When an indium-for-molybdenum substitution (In_Mo) (site 1 of 2) in delta3-MoN (sublattice concentration 1/16) is calculated with DFT-PBE (remark: doubtful: it includes the strain energy of another functional's geometry), the ΔE_sub is 3.86 eV.